First-principles data

At the r²SCAN on r²SCAN+rVV10 geometries level, reacted AlHMe2 (split into CH4Al (on Ru) and CH3 (on Ru)) on adsorbate-free Ru (0001) facet (surface concentration Γ = 0.99 nm⁻²) (remark: other products may be lower) shows a work function with the adsorbate of 4.58 eV.